Calculated properties

Task: estimate the r2SCAN on HSE06 geometries result for the Zn_{Al}–Mg_{Al} pair in α-Al2O3 (charge -1, spin 1/2, about C1 symmetry, nucleus: Al with 6 O at 1.86 to 1.97 Å, 1.86 Å from the atom with the most spin) (remark: HSE06, which gave the structure, may spread the hole too far).
Answer: ²⁷Al CQ -1.29 MHz and Voronoi spin population of the atom -0.003 electrons

Q: What does DD-PBE0 on HSE06 geometries give for the O_{N}–O_{N} pair in wurtzite AlN in P6_3mc (charge -1, spin 1/2, about C1 symmetry, nucleus: Al with 4 N at 1.85 to 1.90 Å, 5.32 Å from the atom with the most spin) (remark: this charge is never the stable one)?
A: The ²⁷Al CQ is -3.22 MHz and the Voronoi spin population of the atom is 0.009 electrons.

Q: What does DD-PBE0 on HSE06 geometries give for the Al_{Hf}–Al_{Hf} pair in ordered Hf0.5Zr0.5O2 in Pc (polar orthorhombic phase, Hf and Zr in alternate (001) planes, charge -1, spin 1/2, about C1 symmetry, nucleus: Al with 6 O at 1.86 to 2.03 Å, part of the defect, 1.86 Å from the atom with the most spin) (remark: this charge is never the stable one)?
A: The ²⁷Al CQ is -6.01 MHz and the Voronoi spin population of the atom is -0.009 electrons.

Q: What does HSE06 give for the Ti_{Hf}–Al_{Si} pair in hafnon (HfSiO4) (charge 0, spin 1/2, about Cs symmetry, nucleus: Al with 4 O at 1.70 to 1.83 Å, part of the defect, 1.83 Å from the atom with the most spin) (remark: the sign means little, as η is near 1)?
A: The ²⁷Al CQ is 13.1 MHz and the EFG asymmetry (Vxx − Vyy)/Vzz is 0.90.